PBEsol run on In2AlSb3 (P1), Si substituting for Sb (next to 3 Al, 1 In and 2 Sb), 1 in 18 finished: density of states within about 0.4 eV of the Fermi energy = 0.397 states/eV per atom
HSE06 run on KBr3 (potassium tribromide) (R-3m), Te on the Br site (Te_Br) (2-fold site), sublattice concentration 1/24 finished: total spin magnetic moment of the cell = 1 μB, maximum local spin moment = 0.523 μB
HSE06 run on BaO3Pd(10-10) surface (P63mc), 14.7 Å slab finished: valence band maximum below the vacuum level = 4.92 eV
r2SCAN run on Hf2Ir6Sc3Zr (Cmmm) finished: enthalpy of formation = -1.04 eV per atom
optB86b-vdW+U run on ilmenite-type ZnGeO3 (R-3), Co substituting for Ge, 1 in 8 finished: total spin magnetic moment of the cell = 5.001 μB, maximum local spin moment = 3.251 μB
LDA run on Ge2Bi2Se5 (P-3m1), sheet, 2 layers finished: electron affinity (EA) = 5.13 eV
HISS run on BiCoCuIn(010) surface (Pmc21), 11.0 Å slab finished: density of states within about 0.2 eV of the Fermi energy = 0.312 states/eV per atom
r2SCAN run on CoCu3Sc4(110) surface (P4/mmm), 6.7 Å slab finished: density of states within about 0.2 eV of the Fermi energy = 0.811 states/eV per atom, spin polarization P close to the Fermi level = -2.13 %, maximum local spin moment = 1.408 μB
r2SCAN run on NTiZr(001) surface (C2/m), 14.8 Å slab finished: specific surface energy = 1.84 J/m^2
PBEsol run on GaIrLaY(010) surface (Amm2), 4.2 Å slab finished: vacuum work function = 2.45 eV
HSE06 run on As3Ba(001) surface (P21/c), 8.5 Å slab finished: electron affinity (EA) = 3.27 eV
PBEsol run on CuPd8Si2(001) surface (Immm), 17.1 Å slab finished: vacuum work function = 5.12 eV
rVV10 run on Ga4Se3S (P-6m2), Cd substituting for Ga (site 2 of 4), 3.12% Cd (remark: doubtful) finished: total spin magnetic moment of the cell = 0.117 μB, maximum local spin moment = 0.012 μB
WC run on NiCu2Al2, (0001) film, about 10 Å thick (on the ordered crystal's own axes), with Mg for the outermost Al finished: net magnetization = 0.00 μB/atom
r2SCAN run on Ni3TiZn2(110) surface (P4/mmm), 5.8 Å slab finished: density of states within about 0.2 eV of the Fermi energy = 0.552 states/eV per atom
HISS run on B4Co4La(001) surface (P42/n), 7.5 Å slab finished: computed band gap = 0.00 eV